First-principles data

When the step along [01-1] (that of faces tilted towards (111)) on the (211) surface of Mo [Im-3m] (unreconstructed, one layer high) is calculated with RPBE on rescaled PBEsol geometries (remark: the same calculation in r2SCAN+rVV10 missed its lab check; not converged with the slab's thickness or the k-mesh; depends on the convention for the terraces' area, here their perpendicular projection), the step formation energy per length (extrapolated to an isolated step from terraces 6.3 to 14.4 Å wide) is 71.9 meV/Å.